Calculated properties

When FeNiKAs2 (I-4m2) is calculated with MACE-MPA-0 (machine-learned potential) (remark: without LO-TO splitting), the highest-frequency Γ mode without LO–TO splitting is 247 cm^-1. We ran DFT (PBE) on the (101) tetragonal indium monotelluride surface (11.0 Å thin film) and found that its conduction band minimum below the vacuum level is 4.17 eV.